DFT results

Cs2TaNbO6 (Pmm2); SevenNet-l3i5 (machine-learned potential); volume 18.8 Å³/atom
CoMoNbRh (Pmmm), under 7.5 GPa pressure; DFT-PBE; volume 14.0 Å³/atom